| formula | system | method | remark | infrared intensity (per cell, field normal to the surface) [km/mol] |
|---|---|---|---|---|
| otherwise H-passivated (111) surface of Si | band of the umbrella of GeH3 bonded to Si (one mode per cell) at the reacting site after the step GeH4(g) → GeH3* + H* (at two neighbouring top atoms (bare Si and bare Si)), cell covering 1.2 square nanometres | r²SCAN+rVV10 | not checked against measurements; this method's intensities are noisy on Si and Ge, and weak ones by twofold or more; the product may have lower forms | 98 |
| amorphous SiO<sub>2</sub> with 4.1 OH/nm² | band of the bend of SiH bonded to two Cl and O (the lower in wavenumber of 2 such; one mode per cell) at the reacting site before the step O-SiHCl2* + H2O → O-SiHCl(OH)* + HCl (earlier: SiHCl3 binds at O-H and loses Cl as HCl), cell covering 1.5 square nanometres | PBEsol | not checked against measurements; one small patch, and a learned potential made the glass | 27 |